First-principles data

LaYTe6 [Amm2], sheet, 1 layer | PBE+D3(BJ) | cleavage energy E$_{cl}$ 0.44 J/m^2
Ga2SeS [R3m], sheet, 3 layers | PBE+D3(BJ) (remark: doubtful) | CBM depth below vacuum 3.74 eV
rhombohedral Sc$_{2}$InGaO$_{6}$ [R3], substitutional tin impurity at the gallium site, 1 in 4 | PET-OMat-S (machine-learned potential) | energy of substitution 0.99 eV
zinc-blende GaP [F-43m], neutral Ga-on-P antisite, 32-atom cell | RPBE (remark: doubtful: the moment doesn't fit the electron count, so bands are partly filled on this k-mesh) | total spin moment m$_{s}$ of the cell 0.888 μ_B | largest local spin magnetic moment μ$_{spin}$ 0.222 μ_B
tetragonal LiSr$_{4}$Mg [I422], neutral lithium vacancy, 24-atom cell, from the pure elements | PET-MAD-S 1.6 (machine-learned potential) | defect formation energy 0.38 eV
tetragonal scandium tantalate (ScTaO$_{4}$) [I4$_{1}$md] | RPBE (remark: doubtful: it includes the strain energy of another functional's geometry) | formation enthalpy -2.99 eV atom⁻¹
AuBe [P213], neutral B interstitial, 32-atom cell, Be-rich | revTPSS (remark: doubtful: it includes the strain energy of another functional's geometry) | defect formation energy 1.56 eV
monoclinic ordered Sc$_{0.8}$In$_{0.2}$N [C2/m] | GGA-PBEsol | calculated widest band gap in the vicinity of the Fermi level 0.690 eV | calculated gap between the highest occupied and lowest unoccupied levels 0.690 eV
In3GaP2Sb2 [Fmm2] | GGA-PBEsol | mean separation ⟨d⟩ between gallium and its 4 closest neighbors 2.517 Å
Ge4BiSb3Se10 [Pm] | TPSS (remark: doubtful: it includes the strain energy of another functional's geometry) | formation enthalpy -0.24 eV atom⁻¹
In5GaSe5S [Cm], sheet, 2 layers | PBE+D3(BJ) (remark: doubtful) | CBM depth below vacuum 4.40 eV
rhombohedral CoNiSi$_{4}$ [R$\bar{3}$m], neutral nickel self-interstitial, 24-atom cell, from the pure elements | vdW-DF-cx (remark: doubtful: it includes the strain energy of another functional's geometry) | defect formation energy 0.69 eV
Sn6MgZnO8, sheet | PET-OMat-S (machine-learned potential) | enthalpy of mixing from the two-dimensional end members Sn$_{3}$ZnO$_{4}$ and Sn$_{3}$MgO$_{4}$ of the same structure type 1.045 meV per atom
cubic ordered Si$_{0.875}$Ge$_{0.125}$ [P$\bar{4}$3m] | HSE | calculated widest band gap in the vicinity of the Fermi level 0.999 eV | calculated gap between the highest occupied and lowest unoccupied levels 0.999 eV
monoclinic CdMg$_{2}$ZnO$_{4}$ [Pm] | GGA-PBEsol | ε(0) 7.9
monoclinic SrSiN$_{2}$(010) surface [P2$_{1}$/c], 10.9 Å film | GGA-PBEsol | E$_{vac}$ − E$_{VBM}$ 3.68 eV